First-principles data

rhombohedral BiSb (bismuth antimonide) (space group No. 160), (112̄0)-oriented surface, 6.6 Å thin film by DFT-LDA (remark: doubtful: the gap is so narrow that the bands may be crossed or inverted) → calculated E_gap 0.14 eV
hexagonal NbSSe (space group No. 187), point defect Ta_Nb (next to 6 S), on 1 of 8 sublattice sites by PBE+D3(BJ) → energy of substitution -0.02 eV
HfSnSe2Te2 (space group Pm), sheet, 1 layer by PBE+D3(BJ) → mean nearest-neighbour (NN) spacing 2.745 Å, thickness between the outermost atoms 3.436 Å, a-axis lattice constant 3.822 Å, lattice constant b 6.928 Å
cubic zirconium mononitride, neutral point defect Vac_Zr, 32-atom cell, N-rich growth conditions by PET-MAD-S 1.6 (machine-learned potential) → ΔE_f -1.04 eV
monoclinic MoW₃Se₅STe₂ (space group No. 6) by r2SCAN+D3(BJ) → S–neighbour distance averaged over the 3 closest atoms 2.417 Å, Se–neighbour distance averaged over the 3 closest atoms 2.536 Å
trigonal Al₂GaIn₃P₆ (space group No. 156), neutral point defect Vac_P (site 3 of 6), supercell of 36 atoms by GGA-PBEsol (remark: doubtful: the moment doesn't fit the electron count, so bands are partly filled on this k-mesh) → calculated widest band gap in the vicinity of the Fermi level 0.411 eV, calculated HOMO-LUMO energy gap ΔE_HL 0.000 eV
orthorhombic FeB₄ (iron tetraboride) (space group No. 58), (010)-oriented surface, 7.9 Å thin film by WC → WF 5.83 eV
hcp elemental silver (space group No. 194), (0001)-oriented surface, 4.7 Å thin film by GGA-PBEsol (remark: doubtful: the k-mesh, or the interpolation on it, may be too coarse) → WF 4.79 eV; vs measured: Ag (phase not stated): work function = 4.3 eV (vacuum work function)